Holes in BaNb4O11 (No. 182) was studied in HSE06 + spin-orbit coupling, where its thermopower S with 1e+18 carriers/cm³ at 600 K equals 786 uV/K, its thermopower S with 1e+19 carriers/cm³ at 600 K equals 588 uV/K, its thermopower S with 1e+20 carriers/cm³ at 600 K equals 391 uV/K and its thermopower S with 1e+21 carriers/cm³ at 600 K equals 202 uV/K.

Within HSE06 + spin-orbit coupling, holes in BaSr(SeO4)2 (No. 148) (remark: The holes are so heavy that they may hop rather than move in bands, which the calculation assumes) is found to have a thermopower S with 1e+18 carriers/cm³ at 600 K of 840 uV/K, a thermopower S with 1e+19 carriers/cm³ at 600 K of 641 uV/K, a thermopower S with 1e+20 carriers/cm³ at 600 K of 443 uV/K and a thermopower S with 1e+21 carriers/cm³ at 600 K of 248 uV/K.

Within r2SCAN + spin-orbit coupling, holes in Sr2GeN2 (No. 64) (remark: The undoped crystal's own electrons and holes change the coefficient by 10 μV/K or more up to 10²⁰ per cm³ at 300 K, up to 10²⁰ at 600 K and up to 10²⁰ at 900 K, and the second set's often at heavier doping and lower temperature too. Those values, of which some even have their sign reversed, hang on the overlap, and on giving electrons and holes the same relaxation time. r2SCAN can close a real gap. HSE06 gives these bands a gap of 0.01 eV) is found to have a thermopower S with 1e+18 carriers/cm³ at 600 K of -19 uV/K, a thermopower S with 1e+19 carriers/cm³ at 600 K of -15 uV/K, a thermopower S with 1e+20 carriers/cm³ at 600 K of 24 uV/K and a thermopower S with 1e+21 carriers/cm³ at 600 K of 41 uV/K.

Within HSE06 + spin-orbit coupling, mobile electrons in Al2TeS2 (No. 109) is found to have a thermopower S with 1e+18 carriers/cm³ at 600 K of -624 uV/K, a thermopower S with 1e+19 carriers/cm³ at 600 K of -429 uV/K, a thermopower S with 1e+20 carriers/cm³ at 600 K of -256 uV/K and a thermopower S with 1e+21 carriers/cm³ at 600 K of -108 uV/K.

Holes in YMgGa (P-62m) was studied in HSE06 + spin-orbit coupling, where its thermopower S with 1e+18 carriers/cm³ at 600 K equals -22 uV/K, its thermopower S with 1e+19 carriers/cm³ at 600 K equals -22 uV/K, its thermopower S with 1e+20 carriers/cm³ at 600 K equals -20 uV/K and its thermopower S with 1e+21 carriers/cm³ at 600 K equals 39 uV/K.

Within r2SCAN + spin-orbit coupling, holes in Ba2PCl (No. 166) (remark: The undoped crystal's own electrons and holes change the coefficient by 10 μV/K or more up to 10¹⁸ per cm³ at 900 K, and the second set's often at heavier doping and lower temperature too. Those values hang on the gap, and on giving electrons and holes the same relaxation time. r2SCAN usually makes a gap too narrow. HSE06 gives these bands a gap of 1.81 eV) is found to have a thermopower S with 1e+18 carriers/cm³ at 600 K of 826 uV/K, a thermopower S with 1e+19 carriers/cm³ at 600 K of 628 uV/K, a thermopower S with 1e+20 carriers/cm³ at 600 K of 430 uV/K and a thermopower S with 1e+21 carriers/cm³ at 600 K of 235 uV/K.

Within r2SCAN + spin-orbit coupling, holes in actinium bromide (AcBr3) (No. 176) is found to have a thermopower S with 1e+18 carriers/cm³ at 600 K of 712 uV/K, a thermopower S with 1e+19 carriers/cm³ at 600 K of 513 uV/K, a thermopower S with 1e+20 carriers/cm³ at 600 K of 317 uV/K and a thermopower S with 1e+21 carriers/cm³ at 600 K of 133 uV/K.

Holes in C4H6AgN3O3S (P-1) was studied in r2SCAN + spin-orbit coupling (remark: The holes are so heavy that they may hop rather than move in bands, which the calculation assumes), where its thermopower S with 1e+18 carriers/cm³ at 600 K equals 805 uV/K, its thermopower S with 1e+19 carriers/cm³ at 600 K equals 606 uV/K, its thermopower S with 1e+20 carriers/cm³ at 600 K equals 408 uV/K and its thermopower S with 1e+21 carriers/cm³ at 600 K equals 207 uV/K.

Holes in SrAuScSe3 (No. 11) was studied in r2SCAN + spin-orbit coupling (remark: The undoped crystal's own electrons and holes change the coefficient by 10 μV/K or more up to 10¹⁹ per cm³ at 300 K, up to 10²⁰ at 600 K and up to 10²⁰ at 900 K, and the second set's often at heavier doping and lower temperature too. Those values, of which some even have their sign reversed, hang on the gap, and on giving electrons and holes the same relaxation time. r2SCAN usually makes a gap too narrow. HSE06 gives these bands a gap of 0.50 eV), where its thermopower S with 1e+18 carriers/cm³ at 600 K equals -7 uV/K, its thermopower S with 1e+19 carriers/cm³ at 600 K equals 29 uV/K, its thermopower S with 1e+20 carriers/cm³ at 600 K equals 134 uV/K and its thermopower S with 1e+21 carriers/cm³ at 600 K equals 27 uV/K.

Mobile electrons in InGaAs2 (No. 122) was studied in r2SCAN + spin-orbit coupling (remark: The undoped crystal's own electrons and holes change the coefficient by 10 μV/K or more up to 10¹⁸ per cm³ at 900 K, and the second set's often at heavier doping and lower temperature too. Those values hang on the gap, and on giving electrons and holes the same relaxation time. r2SCAN usually makes a gap too narrow. HSE06 gives these bands a gap of 0.80 eV), where its thermopower S with 1e+18 carriers/cm³ at 600 K equals -181 uV/K and its thermopower S with 1e+19 carriers/cm³ at 600 K equals -70 uV/K.

Within r2SCAN + spin-orbit coupling, mobile electrons in YBi(PO4)2 (No. 119) is found to have a thermopower S with 1e+18 carriers/cm³ at 600 K of -722 uV/K, a thermopower S with 1e+19 carriers/cm³ at 600 K of -524 uV/K, a thermopower S with 1e+20 carriers/cm³ at 600 K of -329 uV/K and a thermopower S with 1e+21 carriers/cm³ at 600 K of -154 uV/K.

Mobile electrons in La2NCl3 (No. 72) was studied in r2SCAN + spin-orbit coupling, where its thermopower S with 1e+18 carriers/cm³ at 600 K equals -714 uV/K, its thermopower S with 1e+19 carriers/cm³ at 600 K equals -516 uV/K, its thermopower S with 1e+20 carriers/cm³ at 600 K equals -321 uV/K and its thermopower S with 1e+21 carriers/cm³ at 600 K equals -140 uV/K.